Task: estimate the Boltzmann equation in r²SCAN result for BeB38As38Te (space group P3) (temperature: 300).
Answer: mean phonon Γ/ω at 300 K (r2SCAN BTE) 0.03 %